{"formula": "RuAl3Co2", "sg": "P3m1", "xc": "r²SCAN", "crystal density [g/cm3]": 6.106, "average distance from each atom to its closest neighbor [angstrom]": 2.555, "lattice parameter along the a axis [angstrom]": 2.739, "cell parameter along the c axis [angstrom]": 12.55, "mean distance between the aluminum site and the 12 closest atoms [angstrom]": 2.730}
{"formula": "HfTa2C", "sg": "Cmmm", "xc": "SG4", "ΔEf [eV/atom]": -0.46}
{"formula": "FeIrPdMn", "sg": "I-4m2", "xc": "PET-OMat-S (machine-learned potential)", "shear modulus (VRH average) [GPa]": 74.97, "Young's modulus (Voigt–Reuss–Hill average) [GPa]": 180.2, "elastic stiffness c11 [GPa]": 144.8, "elastic stiffness c12 [GPa]": 44.48, "elastic stiffness c13 [GPa]": 89.63, "elastic stiffness c33 [GPa]": 227.9}
{"formula": "HfTiSnS6", "sg": "R-3", "case": "R-3 order with 100% unlike pairs", "xc": "HSE06+D3", "energy relative to the R3 ordering [meV/atom]": 0.103}
{"formula": "Al2Co8TaW", "sg": "No. 156", "xc": "PET-OMat-S (machine-learned potential)", "incompressibility [GPa]": 194}
{"formula": "ScCa2SbO6", "sg": "No. 225", "xc": "QSGW", "calculated E_gap [eV]": 6.96}
{"formula": "Zn3P2O8", "sg": "P-1", "case": "-2.25% uniaxial strain along [010]", "xc": "HSE06", "first-shell P bond distance (max.) [angstrom]": 1.549, "mean lateral strain ε_lat [%]": 0.847}
{"formula": "ScLuY2S6", "sg": "No. 12", "xc": "PBEsol", "ΔEf [eV/atom]": -2.09}
{"formula": "Co5Al4", "sg": "No. 139", "xc": "PBEsol", "net magnetic moment μ [μB/atom]": 0.51}
{"formula": "PtVSe3Te", "sg": "No. 8", "xc": "HSE06+D3(BJ)", "calculated E_gap [eV]": 0.00}
{"formula": "Pt3Hf2Si4", "sg": "No. 164", "xc": "AM05", "ΔEf [eV/atom]": -0.62}
{"formula": "In2La2Ge2O", "sg": "No. 139", "xc": "HSE06", "volume [A^3/atom]": 23.5}
{"formula": "Al4Co3Ni", "sg": "No. 123", "xc": "PBEsol", "elastic stiffness c33 [GPa]": 212.2, "elastic stiffness c44 [GPa]": 146.3, "Hill-averaged Poisson ratio": 0.293, "vL (polycrystal) [km s⁻¹]": 7.009, "isotropic aggregate VS [km s⁻¹]": 3.794, "elastic-constant Debye temperature TD [K]": 560.3}
{"formula": "NiCrSb2", "sg": "P63/mmc", "case": "on the lattice of NiWSb2", "xc": "r²SCAN", "average distance from each atom to its closest neighbor [angstrom]": 2.603, "mean distance between the chromium site and the 8 closest atoms [angstrom]": 2.839}
{"formula": "cobalt digermanide (CoGe2)", "sg": "No. 12", "xc": "r²SCAN", "distance from cobalt to the closest atom in its first coordination shell [angstrom]": 2.363, "first-shell Co bond distance (max.) [angstrom]": 2.600}
{"formula": "Pd6FeHf", "sg": "No. 123", "case": "-0.8% equibiaxial strain in (001)", "xc": "HSE06", "net magnetic moment μ [μB/atom]": 0.56}
{"formula": "Al3Mg4AgBa2", "sg": "No. 115", "xc": "HSE06", "near-Fermi-level density of states (DOS, window half-width ≈ 0.2 eV) [states/eV per atom]": 0.468}
{"formula": "NaScTe2", "sg": "R-3m", "xc": "PBEsol+U", "hole conductivity effective mass (directional harmonic mean) [m_0]": 0.257}
{"formula": "Li3YLa2O6", "sg": "No. 12", "xc": "PBEsol", "hole conductivity effective mass (directional harmonic mean) [m_0]": 2.284}
{"formula": "AuCeGe", "sg": "No. 186", "case": "-0.8% equibiaxial strain in (11-20)", "xc": "PBEsol", "ε⊥ (normal to the (11-20) plane) [%]": 0.677}
{"formula": "Al3Ga3InP7", "sg": "No. 160", "xc": "PBEsol", "incompressibility [GPa]": 82}
{"formula": "Zr2S", "sg": "No. 194", "case": "at a pressure of 2.5 GPa", "xc": "HSE12s", "near-Fermi-level density of states (DOS, window half-width ≈ 0.2 eV) [states/eV per atom]": 0.322}
{"formula": "indium(III) antimonide (InSb)", "sg": "No. 194", "xc": "LDA", "near-Fermi-level density of states (DOS, window half-width ≈ 0.2 eV) [states/eV per atom]": 0.524, "average band velocity magnitude at EF [10⁵ m/s]": 8.220}
{"formula": "Pt4RhFe", "sg": "No. 38", "xc": "SCAN", "net magnetic moment μ [μB/atom]": 0.98}
{"formula": "Zr3Ti5Si8", "sg": "Pm", "xc": "LDA", "near-Fermi-level density of states (DOS, window half-width ≈ 0.4 eV) [states/eV per atom]": 0.398}
{"formula": "HfNb3Mo3Al", "sg": "R3", "xc": "OFR2", "remark": "doubtful: the average over energy may be far from the value at the Fermi level itself, and can even change the other way", "near-Fermi-level density of states (DOS, window half-width ≈ 0.2 eV) [states/eV per atom]": 0.646}
{"formula": "Ag3NO3Se", "sg": "No. 161", "case": "+0.5% uniaxial deformation along [1-100]", "xc": "PBEsol", "me* [m_0]": 0.53}
{"formula": "wolframite nickel(II) tungstate", "case": "+1.5% uniaxial deformation along [010]", "xc": "r²SCAN", "me* [m_0]": 1.05}
{"formula": "PtMgLiSb", "sg": "No. 216", "xc": "MACE-MPA-0 (machine-learned potential)", "shear modulus (VRH average) [GPa]": 23.11, "Young's modulus (Voigt–Reuss–Hill average) [GPa]": 63.20, "elastic stiffness c11 [GPa]": 90.70, "elastic stiffness c12 [GPa]": 73.68, "elastic stiffness c44 [GPa]": 43.89, "Hill-averaged Poisson ratio": 0.367}
{"formula": "Nd2Co2Al", "sg": "Immm", "case": "at 10 GPa", "xc": "PBEsol+DMFT", "remark": "4f levels left out", "calculated E_gap [eV]": 0.00}
{"formula": "cadmium diarsenate (Cd2As2O7)", "sg": "No. 2", "case": "constrained to the Mg2As2O7 lattice", "xc": "r²SCAN", "hole conductivity effective mass (directional harmonic mean) [m_0]": 2.130, "50th-percentile optical transition energy [eV]": 10.11}
{"formula": "ReRb3H6", "sg": "No. 225", "xc": "r²SCAN", "crystal density [g/cm3]": 4.260, "average distance from each atom to its closest neighbor [angstrom]": 2.143, "lattice parameter along the a axis [angstrom]": 8.877, "mean first-shell distance at the Rb site [angstrom]": 3.068}